Computed values

crystal	space group	functional	result
TaNbC2	P-3m1	r2SCAN	DOS within ~0.2 eV of EF 0.376 states/eV per atom; ⟨vF⟩ 4.792 10⁵ m/s
RuIr	C2/m, No. 12	PBEsol	DOS within ~0.2 eV of EF 0.911 states/eV per atom; ⟨vF⟩ 6.405 10⁵ m/s; Drude ħω_p (rms average over x, y and z) 9.689 eV; mean ρ0 × λ over crystal directions 4.064 10⁻¹⁶ Ω m²